{"compound": "bare Si(100), with buckled dimers (p(2×2))", "system": "band of the antisymmetric deformation of CH3 bonded to Si (mixed with the umbrella of CH3 bonded to N; 6 modes per cell) at the reacting site after the step SiMe3(NMe2) → SiMe3* + NMe2*, 1.2 nm² cell", "method": "r2SCAN+rVV10", "remark": "the product may have lower forms", "harmonic wavenumber of the band's lowest mode [cm-1]": 1420, "harmonic wavenumber of the band's highest mode [cm-1]": 1445}
{"compound": "β-phase Si₃N₄ (0001) surface with areal densities of 6.0 NH₂/nm² and 6.0 NH/nm²", "system": "band of the C-H stretch of CH3 bonded to N (mixed with the antisymmetric C-H stretch of CH3 bonded to N; the 2nd highest in wavenumber of 3 such; 3 modes per cell) at the reacting site after the step N-H* + Hf(NMe2)4 → N-Hf(NMe2)3* + HNMe2, 1.5 nm² cell", "method": "r2SCAN+rVV10", "remark": "such values missed their lab check in r2SCAN+rVV10; the product may have lower forms", "harmonic wavenumber of the band's lowest mode [cm-1]": 2945, "harmonic wavenumber of the band's highest mode [cm-1]": 2955}
{"compound": "adsorbate-free α-Al₂O₃(0001)", "system": "band of the C-H stretch of CH3 bonded to N (the 3rd highest in wavenumber of 3 such; 2 modes per cell) at the reacting site after the step SiMe3(NMe2) → SiMe3* + NMe2*, 1.4 nm² cell", "method": "r2SCAN+rVV10", "remark": "such values missed their lab check in r2SCAN+rVV10; the product may have lower forms", "harmonic wavenumber of the band's lowest mode [cm-1]": 2856, "harmonic wavenumber of the band's highest mode [cm-1]": 2863}
{"compound": "H-covered Ge(001)-2×1, with its top layer of Si", "system": "band of the rock of SiH2 bonded to two Ge (2 modes per cell) at the reacting site before the step H* + H* → H2(g) (with both atoms from the first of two neighbouring top atoms that aren't dimerised (SiH-H and SiH-H); each site atom also has an outer H), 2.6 nm² cell", "method": "r2SCAN+rVV10", "harmonic wavenumber of the band's lowest mode [cm-1]": 367, "harmonic wavenumber of the band's highest mode [cm-1]": 401}
{"compound": "alpha-cristobalite SiO₂ (101) surface carrying 4.9 × 10¹⁴ single silanols/cm²", "system": "band of the bend of CH bonded to two C and Ru (mixed with the C-C stretch of CH bonded to two C and Ru; the highest in wavenumber of 5 such; 2 modes per cell) at the reacting site after the step O-H* + RuCp2 → O-Ru(C5H5)* + CpH, 1.6 nm² cell", "method": "r2SCAN+rVV10", "remark": "such values missed their lab check in r2SCAN+rVV10; the product may have lower forms", "harmonic wavenumber of the band's lowest mode [cm-1]": 1407, "harmonic wavenumber of the band's highest mode [cm-1]": 1427}
{"compound": "hydroxylated m-HfO₂(1̄11) surface (OH coverage: 2.3 nm⁻² terminal, 2.3 nm⁻² bridging)", "system": "band of the C-C stretch of CH bonded to two C (mixed with the bend of CH bonded to two C; the highest in wavenumber of 3 such; 2 modes per cell) at the reacting site after the step OH* + aniline → NHPh* + H2O, 1.3 nm² cell", "method": "r2SCAN+rVV10", "remark": "such values missed their lab check in r2SCAN+rVV10; the product may have lower forms", "harmonic wavenumber of the band's lowest mode [cm-1]": 1599, "harmonic wavenumber of the band's highest mode [cm-1]": 1624}
{"compound": "Si₀.₅Ge₀.₅(100)-(2×1):H (one H bonded to each dimer atom)", "system": "band of the bend of GeH bonded to Ge and two Si (mixed with the bend of GeH bonded to three Si; 2 modes per cell) at the reacting site before the step Si-H* + MoO2Cl2 → Si-MoO2Cl* + HCl, 1.2 nm² cell", "method": "r2SCAN+rVV10", "remark": "one random arrangement of the alloy", "harmonic wavenumber of the band's lowest mode [cm-1]": 561, "harmonic wavenumber of the band's highest mode [cm-1]": 567}